Calculations on ML TiOI2 (structure type: NbOI2) (relaxed from a polar start) with r²SCAN+rVV10 (remark: not checked against measurements) yield a min. Ti-O bond length (Ti CN 6) of 1.71 angstrom, a distance from 6-coordinate Ti to its farthest O neighbor of 2.10 angstrom and a Ti–I distance at Ti with 6 neighbours of 2.80 angstrom.